SrFe2OS2 (Pmmn, no. 59) by r2SCAN meta-GGA -> net spin moment 0.0 Bohr magnetons per atom
nickel(II) arsenate (Cmce, no. 64) by r²SCAN+U -> VB effective density of states at 300 K 5.6e+19 cm^-3, splitting between the top valence band and the next same-spin band 0.01 eV, energy distance to the opposite-spin VBM 0.14 eV
Ti4MnRh (P4/mmm, no. 123) by r2SCAN meta-GGA -> nearest-neighbour Ti–Mn distance 2.61 Å, nearest-neighbour Ti–Rh distance 2.67 Å
La3In4Ga2 (C2/m) by r2SCAN meta-GGA -> number of 5d electrons per lanthanum atom in filled states 2.0, barycentre of the filled part of the La 5d band referenced to the Fermi energy -1.65 eV, number of 4f electrons per lanthanum atom in filled states 0.1, barycentre of the filled part of the La 4f band referenced to the Fermi energy -1.26 eV, number of 5s electrons per indium atom in filled states 1.0, barycentre of the filled part of the In 5s band referenced to the Fermi energy -5.94 eV
TiIrAl (P63/mmc, no. 194) by r2SCAN meta-GGA -> spontaneous magnetization 0.11 T, spin polarization at the Fermi level 15 %
Nb3MnRh4 (Pmma, no. 51) by r2SCAN meta-GGA -> average volume per atom 15 Å³/atom
GaS2 (P-1, no. 2) by r²SCAN+rVV10 -> elastic constant C11 93.0 GPa, elastic constant C12 13.8 GPa, elastic constant C13 6.6 GPa, elastic constant C22 20.6 GPa, elastic constant C23 16.3 GPa, elastic constant C33 103 GPa
C12H30Cl3CoN6 (R-3, no. 148) by r²SCAN+rVV10 -> ΔE_hull 122 meV atom⁻¹, cohesive energy per atom 4.11 eV atom⁻¹, calculated density 1.61 g/cc
AgScGeS3 (Pnma) by r2SCAN meta-GGA -> ⟨q_Bader⟩(Ag) 0.39 e, ⟨q_Bader⟩(Sc) 1.85 e, ⟨q_Bader⟩(Ge) 0.84 e, ⟨q_Bader⟩(S) -1.02 e
MgPt6Bi (P4/mmm, no. 123) by r2SCAN meta-GGA -> DOS at EF with SOC 0.46 per eV per atom
Rb3MgCd2F9 (P-3m1, no. 164) by HSE06 hybrid DFT -> calculated bandgap 6.4 eV
AsP2O7 (P1) by HSE06 hybrid DFT -> calculated bandgap 4.2 eV
TiCoPd (C2/m, no. 12) by r2SCAN meta-GGA -> mean Bader atomic volume of titanium 9.7 Å^3, mean Bader atomic volume of cobalt 13.8 Å^3, mean Bader atomic volume of palladium 18.2 Å^3
Sc2AgSn (Fm-3m, no. 225), 119Sn Mössbauer resonance by r2SCAN meta-GGA -> δIS (Sn, rel. to CaSnO3 or SnO2) 1.79 mm/s, QS(Sn) 0.00 mm/s
Li6Pt2Cu (R-3m, no. 166) by r2SCAN meta-GGA -> reflectance (λ = 450 nm) 55 %, reflectance (λ = 550 nm) 49 %, reflectance (λ = 633 nm) 45 %, reflectance (λ = 650 nm) 46 %
HgCrNpO6 (C2/c, no. 15) by r2SCAN meta-GGA -> spontaneous magnetization 0.28 T